Task: estimate the DFT-r2SCAN result for C migration by the interstitial mechanism in cubic BAs (space group F-43m) (path: the lowest for long-range travel, charge 0) (remark: a change of spin could lower the barrier; not checked against measurements).
Answer: diffusion barrier at -1.5% volume change under isotropic (hydrostatic) strain 1.060 eV, diffusion barrier at +1.5% volume change under isotropic (hydrostatic) strain 1.049 eV, diffusion barrier with -2% equibiaxial strain applied in the (001) plane (most favourable orientation) 1.371 eV, diffusion barrier with +2% equibiaxial strain applied in the (001) plane (most favourable orientation) 1.175 eV, activation energy for migration in the most favorable orientation, uniaxially stressed along [110] to -1% strain 1.163 eV and activation energy for migration in the most favorable orientation, uniaxially stressed along [110] to +1% strain 1.018 eV

Q: What does DFT-r2SCAN give for carbon diffusing interstitially in sinoite (Si2N2O) (path: the lowest for long-range travel along one line, charge -2) (remark: a rival form or path lies close; not checked against measurements)?
A: The diffusion barrier at -1.5% volume change under isotropic (hydrostatic) strain is 2.160 eV, the diffusion barrier at +1.5% volume change under isotropic (hydrostatic) strain is 2.241 eV, the E_m at -2% biaxial (001) in-plane strain is 2.052 eV, the E_m at +2% biaxial (001) in-plane strain is 2.450 eV, the diffusion barrier under uniaxial [100] loading, strain -1% is 2.158 eV and the diffusion barrier under uniaxial [100] loading, strain +1% is 2.236 eV.

Q: What does DFT-r2SCAN give for diffusion of oxygen-site carbon via oxygen vacancies in rock-salt MgO (path: the lowest for long-range travel, charge -2) (remark: a rival form or path lies close; not checked against measurements)?
A: The diffusion barrier at -1.5% volume change under isotropic (hydrostatic) strain is 4.829 eV, the diffusion barrier at +1.5% volume change under isotropic (hydrostatic) strain is 4.571 eV, the diffusion barrier with -2% equibiaxial strain applied in the (001) plane (most favourable orientation) is 4.806 eV, the diffusion barrier with +2% equibiaxial strain applied in the (001) plane (most favourable orientation) is 4.292 eV, the activation energy for migration in the most favorable orientation, uniaxially stressed along [110] to -1% strain is 4.687 eV and the activation energy for migration in the most favorable orientation, uniaxially stressed along [110] to +1% strain is 4.480 eV.

Task: estimate the DFT-PBEsol result for diffusion of zirconium-site tin via zirconium vacancies in rock-salt ZrN (path: the lowest for long-range travel) (remark: a rival form or path lies close; not checked against measurements).
Answer: diffusion barrier at -1.5% volume change under isotropic (hydrostatic) strain 4.339 eV, diffusion barrier at +1.5% volume change under isotropic (hydrostatic) strain 3.826 eV, diffusion barrier with -2% equibiaxial strain applied in the (001) plane (most favourable orientation) 4.494 eV, diffusion barrier with +2% equibiaxial strain applied in the (001) plane (most favourable orientation) 3.434 eV, activation energy for migration in the most favorable orientation, uniaxially stressed along [100] to -1% strain 4.144 eV and activation energy for migration in the most favorable orientation, uniaxially stressed along [100] to +1% strain 3.940 eV

Q: What does DFT-r2SCAN give for lanthanum diffusing interstitially in α-quartz GeO2 (path: the lowest for long-range travel along one line, charge +3) (remark: a rival form or path lies close; depends on the cell's size; not checked against measurements)?
A: The diffusion barrier at -1.5% volume change under isotropic (hydrostatic) strain is 0.357 eV, the diffusion barrier at +1.5% volume change under isotropic (hydrostatic) strain is 0.372 eV, the E_m at -2% biaxial (001) in-plane strain is 0.378 eV, the E_m at +2% biaxial (001) in-plane strain is 0.332 eV, the activation energy for migration in the most favorable orientation, uniaxially stressed along [100] to -1% strain is 0.405 eV and the activation energy for migration in the most favorable orientation, uniaxially stressed along [100] to +1% strain is 0.305 eV.

Q: What does DFT-r2SCAN give for bromine diffusing interstitially in zinc-blende GaAs (space group F-43m) (path: the lowest for long-range travel, charge +1) (remark: this method missed its lab check)?
A: The diffusion barrier at -1.5% volume change under isotropic (hydrostatic) strain is 1.127 eV, the diffusion barrier at +1.5% volume change under isotropic (hydrostatic) strain is 1.062 eV, the diffusion barrier with -2% equibiaxial strain applied in the (001) plane (most favourable orientation) is 0.975 eV, the diffusion barrier with +2% equibiaxial strain applied in the (001) plane (most favourable orientation) is 0.975 eV, the activation energy for migration in the most favorable orientation, uniaxially stressed along [110] to -1% strain is 1.130 eV and the activation energy for migration in the most favorable orientation, uniaxially stressed along [110] to +1% strain is 1.124 eV.

Task: estimate the DFT-r2SCAN result for diffusion of calcium-site tin via calcium vacancies in fluorite CaF2 (path: the lowest for long-range travel, charge 0) (remark: a rival form or path lies close; not checked against measurements).
Answer: diffusion barrier at -1.5% volume change under isotropic (hydrostatic) strain 2.065 eV, diffusion barrier at +1.5% volume change under isotropic (hydrostatic) strain 1.790 eV, diffusion barrier with -2% equibiaxial strain applied in the (001) plane (most favourable orientation) 1.988 eV, diffusion barrier with +2% equibiaxial strain applied in the (001) plane (most favourable orientation) 1.591 eV, activation energy for migration in the most favorable orientation, uniaxially stressed along [110] to -1% strain 1.861 eV and activation energy for migration in the most favorable orientation, uniaxially stressed along [110] to +1% strain 1.846 eV

Q: What does DFT-r2SCAN give for vanadium diffusing interstitially in bixbyite Y2O3 (path: the lowest for long-range travel, charge +2) (remark: the supercell may bias an open shell's anisotropy; not checked against measurements)?
A: The diffusion barrier at -1.5% volume change under isotropic (hydrostatic) strain is 2.479 eV, the diffusion barrier at +1.5% volume change under isotropic (hydrostatic) strain is 2.339 eV, the diffusion barrier with -2% equibiaxial strain applied in the (001) plane (most favourable orientation) is 2.408 eV, the diffusion barrier with +2% equibiaxial strain applied in the (001) plane (most favourable orientation) is 2.227 eV, the activation energy for migration in the most favorable orientation, uniaxially stressed along [110] to -1% strain is 2.373 eV and the activation energy for migration in the most favorable orientation, uniaxially stressed along [110] to +1% strain is 2.355 eV.

Q: What does DFT-r2SCAN give for diffusion of indium-site scandium via indium vacancies in zinc-blende InP (path: the lowest for long-range travel, charge -3) (remark: a rival form or path lies close; this method missed its lab check)?
A: The diffusion barrier at -1.5% volume change under isotropic (hydrostatic) strain is 1.603 eV, the diffusion barrier at +1.5% volume change under isotropic (hydrostatic) strain is 1.605 eV, the diffusion barrier with -2% equibiaxial strain applied in the (001) plane (most favourable orientation) is 1.466 eV, the diffusion barrier with +2% equibiaxial strain applied in the (001) plane (most favourable orientation) is 1.483 eV, the activation energy for migration in the most favorable orientation, uniaxially stressed along [110] to -1% strain is 1.547 eV and the activation energy for migration in the most favorable orientation, uniaxially stressed along [110] to +1% strain is 1.576 eV.

Task: estimate the DFT-PBEsol result for diffusion of tantalum-site cobalt via tantalum vacancies in bcc Ta (path: the lowest for long-range travel) (remark: it may have changed its form; this method missed its lab check).
Answer: diffusion barrier at -1.5% volume change under isotropic (hydrostatic) strain 1.677 eV and diffusion barrier with -2% equibiaxial strain applied in the (110) plane (most favourable orientation) 1.606 eV